Calculated properties

Formula; Space group; System; Functional; Result
Pb5STe4; I4/mmm; -1% biaxial strain in the (001) plane; MACE-MPA-0 (machine-learned potential); "energy relative to the unstrained cell 2.114 meV/atom; mean in-plane stress, positive in tension -1.032 GPa"
Y2NiAlO6; R-3; +2% biaxial strain in the (0001) plane; SevenNet-0 (machine-learned potential); "energy relative to the unstrained cell 7.669 meV/atom; mean in-plane stress, positive in tension 5.727 GPa"
Ruddlesden–Popper Li₂SrTa₂O₇; I4/mmm, no. 139; +3% uniaxial strain along [001], other dimensions held; PET-OMAD-S+D3(BJ) (machine-learned potential); "energy relative to the unstrained cell 2.983 meV/atom; uniaxial stress, positive in tension 2.791 GPa"
ordered Ge₀.₂₅Si₀.₇₅O₂; C2, no. 5; -3% uniaxial strain along [001], other dimensions held; DFT-PBEsol; "energy relative to the unstrained cell 2.245 meV/atom; uniaxial stress, positive in tension -1.208 GPa"
ordered In₀.₅Ga₀.₅P; P3m1, no. 156; +1% uniaxial strain along [0001]; GFN1-xTB (tight binding); "energy relative to the unstrained cell 0.953 meV/atom; uniaxial stress, positive in tension 1.264 GPa"
Pt1 Rh1 W6; P4/mmm, no. 123; -2% biaxial strain in the (001) plane; MACE-MPA-0 (machine-learned potential); "energy relative to the unstrained cell 11.43 meV/atom; mean in-plane stress, positive in tension -6.295 GPa"
ordered Ba₀.₅Ca₀.₅TiO₃; P4/mmm, no. 123; -0.5% uniaxial strain along [110]; DFT-PBEsol; "energy relative to the unstrained cell 0.308 meV/atom; uniaxial stress, positive in tension -1.450 GPa"
ordered Hf₀.₅Zr₀.₅SSe; P3m1, no. 156; -1.2% biaxial strain in the (0001) plane; DFT (LDA); "energy relative to the unstrained cell 3.356 meV/atom; mean in-plane stress, positive in tension -2.058 GPa"
ordered Mg₀.₅Zn₀.₅Ga₀.₅Al₁.₅O₄; R3m, no. 160; -0.8% biaxial strain in the (0001) plane; PET-OMat-S (machine-learned potential); "energy relative to the unstrained cell 1.619 meV/atom; mean in-plane stress, positive in tension -3.240 GPa"
Bi1 O4 V1; P4/nbm, no. 125; +2.4% uniaxial strain along [100], other dimensions held; MACE-MPA-0 (machine-learned potential); "energy relative to the unstrained cell 3.163 meV/atom; uniaxial stress, positive in tension 3.087 GPa"
ordered SbTa₀.₅Nb₀.₅S₄; -; 2D form, -0.5% biaxial strain in its plane; PET-OMAD-S (machine-learned potential); "energy relative to the unstrained cell 0.463 meV/atom; mean in-plane stress, positive in tension -0.388 N/m"
Se1 Sr1; Fm3̄m, no. 225; +2.4% shear strain between [001] and [110]; PET-OMat-S (machine-learned potential); "energy relative to the unstrained cell 1.190 meV/atom; shear stress 0.503 GPa"
ordered Si₀.₅Sn₀.₅; R3̄m, no. 166; +2% biaxial strain in the (11-20) plane; TPSS; "energy relative to the unstrained cell 8.531 meV/atom; mean in-plane stress, positive in tension 2.408 GPa"
sidorenkite (Na₃MnCPO₇); -; +1% uniaxial strain along [001]; MACE-MPA-0 (machine-learned potential); "energy relative to the unstrained cell 0.330 meV/atom; uniaxial stress, positive in tension 0.855 GPa"
ordered In₀.₆Ga₀.₂Al₀.₂Sb; Cm, no. 8; -3% biaxial strain in the (100) plane; DFT-PBE; "energy relative to the unstrained cell 16.18 meV/atom; mean in-plane stress, positive in tension -2.611 GPa"
N7 Ti6 Zr1; C2/m, no. 12; -0.8% biaxial strain in the (001) plane; GFN1-xTB (tight binding); "energy relative to the unstrained cell 1.181 meV/atom; mean in-plane stress, positive in tension -3.475 GPa"